DFT results

At the RPBE ΔSCF on r2SCAN+rVV10 geometries level, a Si atom (bonded to 3 H, and to 3 Mo of the surface) of intact adsorbed SiH3 on adsorbate-free Mo(110) (coverage 0.89 per nm²) (remark: not checked against measurements; at best metastable, as a reacted form is lower) shows a work-function-corrected Si 2p3/2 binding energy shift vs. Si with 4 bonded H neighbours in SiH$_{4}$ vapour (Φ of the adsorbate-free surface added) of -2.92 eV.
According to r2SCAN-D4//ωB97X-D3(BJ), the gas-phase dissociative ionization e⁻ + NiCl2(tmeda) → NiCl2 + tmeda⁺ + 2 e⁻ (tmeda: tetramethylethylenediamine) (remark: not checked against measurements) has a 0 K thermochemical threshold energy of 8.92 eV.